Q: What does DFT-r2SCAN give for a pair made of Y at the Al position and Ga at the Al position in 2H-aluminium nitride (in the q = 0 charge state)?
A: The Bader charge of one N atom 4.3 Å from the defect center is -2.41 e, the ⟨q_Bader⟩ over 4 Al atoms at 4.5 Å from the defect centre is 2.41 e, the Bader charge of one Al atom 5.6 Å from the defect center is 2.41 e and the Bader charge of one Al atom 6.2 Å from the defect center is 2.41 e.

Task: estimate the r2SCAN on r2SCAN+rVV10 geometries result for an N atom (bonded to 2 C and Ti; N-C 1.45 Å, N-Ti 1.94 Å) of intact adsorbed Ti(NMe2)4 on Cu(111) (clean surface) (at a coverage of 0.67/nm²) (remark: the hole is probably overscreened in this small cell; a charge-transfer final state, so the main line may lie higher).
Answer: Q_Bader of N (final state, incl. core-hole charge) -1.17 e and Bader electron gain ΔN of the adsorbate in response to core ionization (overestimates the transferred charge) 0.62

Task: estimate the r2SCAN on r2SCAN+rVV10 geometries result for an N atom (in C12H29N3Ta; bonded to C and Ta, and to Zr of the surface) of reacted Ta(NtBu)(NEt2)3 (split into C12H29N3Ta (on O and Zr) and C4H10N (on Zr)) on bare monoclinic-phase ZrO2 (-111) substrate (at a coverage of 0.56/nm²) (remark: other products may be lower).
Answer: net Bader charge of the nitrogen atom in the ground state -1.35 e, Q_Bader of N (final state, incl. core-hole charge) -1.20 e and Bader electron gain ΔN of the adsorbate in response to core ionization (overestimates the transferred charge) 0.24

Task: estimate the r2SCAN on r2SCAN+rVV10 geometries result for an N atom (in C3H8N; bonded to 2 C, and to Ti of the surface) of the adsorbed product of the step Zr(NEtMe)4 → Zr(NEtMe)3* + NEtMe* on bare TiN(100) (coverage 0.86 per nm²) (remark: the product may have lower forms; the hole is probably overscreened in this small cell).
Answer: Q_Bader of N (final state, incl. core-hole charge) -1.19 e and Bader electron gain ΔN of the adsorbate in response to core ionization (overestimates the transferred charge) 0.61

Q: What does r2SCAN on r2SCAN+rVV10 geometries give for an N atom (bonded to 2 C and Zr, and to Si of the surface) of intact adsorbed Zr(NEtMe)4 on SiO2 (amorphous, dried, strained and exposed Si, free OH: 1.4/nm²) (at a coverage of 0.69/nm²) (remark: one small patch, and a learned potential made the glass; the surface is metastable, as it has a lower form; at best metastable, as a reacted form is lower)?
A: The net Bader charge of the nitrogen atom in the ground state is -1.46 e, the Q_Bader of N (final state, incl. core-hole charge) is -1.30 e and the Bader electron gain ΔN of the adsorbate in response to core ionization (overestimates the transferred charge) is 0.15.

Q: What does r2SCAN on r2SCAN+rVV10 geometries give for a surface N atom (bonded to H and 2 Si; 0.3 Å below the adsorbate-free surface's top heavy atom) beside reacted Pt(MeCp)Me3 (split into C9H15Pt (on N and Si) and H (on N)) on bare β-Si3N4(0001) (coverage 0.67 per nm²) (remark: the surface is metastable, as it has a lower form; other products may be lower)?
A: The net Bader charge of the nitrogen atom in the ground state is -1.96 e and the Q_Bader of N (final state, incl. core-hole charge) is -1.53 e.

Q: What does DFT-r2SCAN give for a pair made of a B antisite on the N site and Al at the B position in h-boron nitride in P6_3/mmc, no. 194 (at the measured lattice, charge +2, atom: N with 4 B at 1.54 to 1.63 Å, 1.6 Å from the defect)?
A: The net Bader charge on N in the ground state is -2.26 e and the change in N Bader charge relative to the perfect crystal is -0.04 e.

Q: What does r2SCAN on r2SCAN+rVV10 geometries give for a surface N atom (bonded to 2 H, and to Si of the adsorbate; donating an H bond to N; 1.3 Å above the adsorbate-free surface's top heavy atom) beside reacted Si2H6 (split into H5NSi (with NH2 from the slab, with no bond to the surface) and SiH3 (on Si)) on Si(100)-(2×1) slab with one NH2 at the same end of every dimer in a row and one H at the opposite end (at a coverage of 0.85/nm²) (remark: other products may be lower)?
A: The net Bader charge of the nitrogen atom in the ground state is -1.67 e and the Q_Bader of N (final state, incl. core-hole charge) is -1.46 e.